{"compound": "Si (Fd-3m) substitutionally doped with 1.5×10²¹ cm⁻³ Ti (3.12 at.%)", "system": "neutral dopants in a periodic supercell, undoped r2SCAN lattice parameters, without SOC", "method": "TASK on r2SCAN geometries", "remark": "not checked against measurements", "mean energy of the Ti d level in the valence band (above the valence band edge) [eV]": -0.63, "bottom of the Ti d level in the valence band (above the valence band edge) [eV]": -1.44, "top of the Ti d level in the valence band (above the valence band edge) [eV]": -0.13, "filling of the Ti d level in the valence band [%]": 100, "share on Ti of the Ti d level in the valence band [%]": 34}